DFT results

formula	symmetry	case	functional	remark	formation energy [eV]
trigonal BaMgZn2Ga2	P-3m1	neutral missing barium atom (V(Ba)), supercell size: 24 atoms, reference: pure elements	PBEsol	doubtful	2.9